With LDA, we obtain for cesium rubidium sodium sulfide (CsRbNa2S2) (No. 99) a calculated minimum direct band gap of 2.533 eV.

Calculations on Ba3MoO6 (C2/m) with r2SCAN50+SOC yield a calculated minimum direct band gap of 6.838 eV.

With LDA, we obtain for AlIn6P5As2 (No. 160) a calculated minimum direct band gap of 0.175 eV.

Calculations on ZnSrAsF (No. 129) with DD-RSH-CAM yield a calculated minimum direct band gap of 1.989 eV.